DFT results

According to r²SCAN, InAlCl4 (No. 14) has an electronic part of the relative permittivity at the r²SCAN level of 3.01. According to r²SCAN, Sc2W5B7 (No. 63) has an incompressibility of 289 GPa.